First-principles data

| Crystal | System | Method | Remark | Lower limit of log10 of the uptake rate on H-covered Ru over that on SiO2 (150 °C) | Lower limit of log10 of the uptake rate on H-covered Ru over that on SiO2 (250 °C) | Lower limit of log10 of the uptake rate on H-covered Ru over that on SiO2 (350 °C) | Upper limit of log10 of the uptake rate on H-covered Ru over that on SiO2 (150 °C) | Upper limit of log10 of the uptake rate on H-covered Ru over that on SiO2 (250 °C) | Upper limit of log10 of the uptake rate on H-covered Ru over that on SiO2 (350 °C) |
|---|---|---|---|---|---|---|---|---|---|
| Ru(0001), with a full layer of H in fcc hollows versus amorphous SiO2 with 4.1 OH per nm² | initial uptake of HfCl4 with no inhibitor, precursor partial pressure 10 Pa | transition-state theory on r²SCAN+rVV10 (no better than guessing on published processes) | this method missed its lab check on sticking probabilities; first steps on ideal surfaces, not a film's selectivity; one patch of a glass that a learned potential made; the limits are for a further step that takes 1 s or no time; the slab has a lower form; this approach missed its lab check on selectivity | -15.2 | -15.6 | -15.7 | -11.0 | -9.7 | -8.8 |